Calculated properties

[r²SCAN] ordered Hf₀.₂₅Ti₀.₇₅Si₂ (No. 21), germanium substitutional on silicon (next to 5 Si and 5 Ti), site fraction 1/24: length of lattice vector a = 4.852 angstrom, lattice parameter b = 8.641 angstrom, unit cell dimension c = 8.344 angstrom, average bond length at the dopant site (10 nearest neighbors) = 2.717 angstrom, ΔV_atom/V_atom = 0.515 %
[SCAN] Rb₂KAsCl₃F₃ (No. 42): computed band gap = 3.7 eV
[PBE+rVV10L] In₅GaTe₆, two-dimensional crystal: EA = 3.8 eV
[PBE] InGaO3 (R-3), (0001) surface, 14.3 Å film: EA = 4.6 eV
[PBE] ordered WGe₀.₅Si₁.₅, film, in (010) orientation,, approximately 12 Å in thickness, {110}-oriented in the parent tetragonal frame, palladium in place of the outermost germanium: average distance from each atom to its closest neighbor = 2.567 angstrom, thickness excluding van der Waals radii = 9.969 angstrom, shortest interatomic distance between a substituted site and the remainder of the film = 2.602 angstrom
[PBEsol] MgCd₂ZnS₄ (No. 8), (010) surface plane, thickness t = 8.0 Å: IP = 6.3 eV
[LDA] potarite (PdHg) (P4/mmm), (110) surface, 6.3 Å film: surface energy per unit area = 1.2 J/m2
[PBE] InGaMgO₄ (No. 160), (112̄0) surface plane, thickness t = 8.4 Å: EA = 4.2 eV
[PBE] molybdenum, (111) surface plane, thickness t = 6.3 Å: surface energy per unit area = 3.1 J/m2 [experimental value: Mo (Im-3m): mean surface energy 1.96 J/m² (solid at melting point)]
[r²SCAN+rVV10] ordered Hf₀.₅Zr₀.₅C (No. 123): computed band gap = 0.0 eV
[PBEsol] ordered AlAs₀.₅Sb₀.₅ (No. 160), (112̄0) surface plane, thickness t = 8.5 Å: EA = 4.1 eV
[r²SCAN] AgIn (No. 6): cell volume per atom = 21 Å³/atom
[BLYP] wurtzite cadmium sulfide, gallium substitutional on cadmium, site fraction 1/18 (remark: doubtful: it includes the strain energy of another functional's geometry): substitution energy = 0.9 eV
[PBE+D3(BJ)] Cu₃Bi₂ (No. 164), two-dimensional crystal, thickness 1 layer (remark: doubtful): electronic DOS in a window of about ±0.2 eV centered on the Fermi energy = 0.345 states/eV per atom
[HSE06@PBE] gamma-tellurium dioxide (No. 19), (010) surface plane, thickness t = 5.1 Å: IP = 6.9 eV
[PBE] PtPdSi₂ (No. 31): length of lattice vector a = 3.563 angstrom, lattice parameter b = 5.631 angstrom, unit cell dimension c = 6.086 angstrom, volumetric mass density = 9.728 g/cc, average distance from each atom to its closest neighbor = 2.449 angstrom, smallest interatomic separation = 2.439 angstrom
[r²SCAN] Y₃Lu₂AlO₉ (No. 157): cell volume per atom = 13 Å³/atom
[HSE06@PBE] InGaSSe (No. 160), two-dimensional crystal, thickness 1 layer: computed minimum direct band gap = 2.169 eV
[PBEsol] ordered Sn₀.₅Ge₀.₅Sb (No. 160), (112̄0) surface plane, thickness t = 9.7 Å: workfunction = 4.5 eV
[HSE06] Hf₃Si₃N₈ (No. 146), carbon substitutional on nitrogen (next to 3 Si), 6.25% C substitution (remark: doubtful): computed maximum bandgap in the neighbourhood of the Fermi energy = 2.347 eV
[PBEsol] GeSc2Te4 (I-4m2): computed band gap = 0.2 eV
[r²SCAN+rVV10] MnFeP2Te6 (R3), sheet, 2 layers (remark: doubtful): density of states at the Fermi energy = 0.336 states/eV per atom, spin polarization near E_F = 17.02 %, maximum atom-resolved spin moment = 3.753 μB
[PBE] BaSn (Cmcm), (001) surface, 9.5 Å film: workfunction = 3.0 eV
[PBEsol] indium niobate (No. 13), (001) surface plane, thickness t = 5.1 Å: surface energy per unit area = 1.2 J/m2